## low-density amorphous InGaZnO4 (5.24 g/cm³), Ga atom (bonded to 4 O; 2.96 Å from the defect) at an O vacancy holding two H (charge 0; as two H on metals; the missing O was bonded to 2 Ga and 1 Zn; nearest metals Ga at 1.9 Å, Zn at 2.1 Å, Ga at 2.2 Å, In at 3.4 Å and Ga at 3.7 Å)
DFT-r2SCAN results
remark: such values missed their lab check; a learned potential made the glass
C_Q(⁷¹Ga): -17.9 MHz
electric-field-gradient (EFG) asymmetry η: 0.47